Calculations on the gas-phase dissociative electron attachment e⁻ + nPrNH2 → CH3CH2CH2NH⁻ + H (parent molecule: propylamine) with ωB97M-V//ωB97X-D3(BJ) (remark: not checked against measurements) yield a 0 K thermochemical limit for the reaction of 3.60 eV.
Calculations on the gas-phase dissociative ionization e⁻ + InMe2 → InMe + CH3⁺ + 2 e⁻ with B2GP-PLYP-D3(BJ)//ωB97X-D3(BJ) (remark: not checked against measurements) yield a 0 K thermochemical limit for the reaction of 10.78 eV.
Calculations on the gas-phase ion-pair formation e⁻ + BMe(OMe)2 → BMe(OMe)⁺ + OCH3⁻ + e⁻ with ωB97M-V//ωB97X-D3(BJ) (remark: not checked against measurements) yield a 0 K thermochemical limit for the reaction of 9.86 eV.
Calculations on the gas-phase ion-pair formation e⁻ + ZnCpEt → ZnEt⁺ + Cp⁻ + e⁻ with PBE0-D3(BJ)//ωB97X-D3(BJ) (remark: not checked against measurements) yield a 0 K thermochemical limit for the reaction of 8.19 eV.
Calculations on dissociative electron capture by ZrF$_2$(OH)$_2$ in the gas phase giving ZrF$_2$(OH) + OH⁻ with ωB97M-V//ωB97X-D3(BJ) (remark: not checked against measurements) yield a 0 K thermochemical limit for the reaction of 3.78 eV.
With r²SCAN-D4//ωB97X-D3(BJ), we obtain for the gas-phase dissociative electron attachment e⁻ + In(OiPr) → In⁻ + OiPr (remark: not checked against measurements; an atom's spin-orbit lowering may be too small) a 0 K thermochemical limit for the reaction of 2.92 eV.
With r²SCAN-D4//ωB97X-D3(BJ), we obtain for the gas-phase dissociative ionization e⁻ + TMDSO → (CH3)2SiHOSi(CH3)2 + H⁺ + 2 e⁻ (parent molecule: 1,1,3,3-tetramethyldisiloxane) (remark: not checked against measurements) a 0 K thermochemical limit for the reaction of 17.42 eV.
With ωB97M-V//ωB97X-D3(BJ), we obtain for the gas-phase dissociative ionization e⁻ + ZnCl(OiPr) → Zn(OiPr) + Cl⁺ + 2 e⁻ (remark: not checked against measurements) a 0 K thermochemical limit for the reaction of 17.49 eV.
Calculations on the gas-phase dissociative electron attachment e⁻ + Nb(NtBu)H → Nb(NtBu)⁻ + H with ωB97M-V//ωB97X-D3(BJ) (remark: not checked against measurements) yield a 0 K thermochemical limit for the reaction of 1.97 eV.
Calculations on the gas-phase dissociative ionization e⁻ + Zn(acac)2 → Zn(acac)⁺ + acac + 2 e⁻ (acac: acetylacetonato) with B2GP-PLYP-D3(BJ)//ωB97X-D3(BJ) (remark: not checked against measurements) yield a 0 K thermochemical limit for the reaction of 11.19 eV.
With B2GP-PLYP-D3(BJ)//ωB97X-D3(BJ), we obtain for the gas-phase dissociative electron attachment e⁻ + InMe(SMe) → InMe⁻ + SMe (remark: not checked against measurements) a 0 K thermochemical limit for the reaction of 1.44 eV.
With ωB97M-V//ωB97X-D3(BJ), we obtain for the electron-attachment-induced fragmentation of vapor-phase TiHCl$_3$ into TiCl$_3$⁻ and neutral H (remark: not checked against measurements; unsure, as CCSD(T) disagrees) a 0 K thermochemical limit for the reaction of -0.16 eV.
With B2GP-PLYP-D3(BJ)//ωB97X-D3(BJ), we obtain for the gas-phase dissociative ionization e⁻ + InMe2(NEt2) → InMe(NEt2)⁺ + CH3 + 2 e⁻ (remark: not checked against measurements) a 0 K thermochemical limit for the reaction of 8.29 eV.
Calculations on the electron-attachment-induced fragmentation of vapor-phase ZnClBr into ZnBr⁻ and neutral Cl with B2GP-PLYP-D3(BJ)//ωB97X-D3(BJ) (remark: not checked against measurements) yield a 0 K thermochemical limit for the reaction of 2.09 eV.
With ωB97M-V//ωB97X-D3(BJ), we obtain for the gas-phase dissociative ionization e⁻ + Hf(NEt2)3 → Hf(NEt2)2 + NEt2⁺ (rearranged) + 2 e⁻ (remark: not checked against measurements) a 0 K thermochemical limit for the reaction of 8.92 eV.
With B2GP-PLYP-D3(BJ)//ωB97X-D3(BJ), we obtain for electron-impact ion-pair formation from gas-phase Ge(SiH$_3$)$_2$ yielding Ge(SiH$_3$)⁺ and SiH$_3$⁻ (remark: not checked against measurements) a 0 K thermochemical limit for the reaction of 8.73 eV.